Computed values

formula, symmetry, system, theory, remark, result
ordered HfS1.5Se0.5, P3m1, "Nb substituting for Hf (next to 6 S), -1.5% biaxial strain in the (0001) plane, 1/8 doping", PBE+D3(BJ), "doubtful: the moment doesn't fit the electron count, so bands are partly filled on this k-mesh", M_tot per cell 0.503 μB; maximum atom-resolved spin moment 0.280 μB
Ti3Si3N8, P-6, "Sb substituting for Ti, 1-in-6 replacement", PBEsol, doubtful, M_tot per cell 0.077 μB; maximum atom-resolved spin moment 0.017 μB
alpha-LiFeO2-type LiInO2, -, "neutral Li-on-In antisite defect, 32-atom supercell at +1.2% (001) epitaxial strain", PBEsol, -, M_tot per cell 1.999 μB; maximum atom-resolved spin moment 0.190 μB
BiSbSeTe2, -, "P substituting for Te (site 2 of 4) in a sheet, 1-in-8 replacement", PBE, doubtful, M_tot per cell 0.957 μB
Ca6MnN5, P63/mcm, "neutral interstitial Ca, periodic cell with 24 atoms", PBE, -, M_tot per cell 6 μB; maximum atom-resolved spin moment 2.167 μB
Cu2GaAlS4, I-4, "neutral Cu-on-Ga antisite, 32-atom cell", PBE, doubtful, M_tot per cell 0.259 μB; maximum atom-resolved spin moment 0.026 μB
InGaZnO4, R3m, "neutral In vacancy defect, periodic cell with 28 atoms", PBE, -, M_tot per cell 3.001 μB; maximum atom-resolved spin moment 0.422 μB
TiO2, Pnma, "N substituting for O (2-fold site), 1-in-16 replacement", PBEsol, -, M_tot per cell 1 μB; maximum atom-resolved spin moment 0.509 μB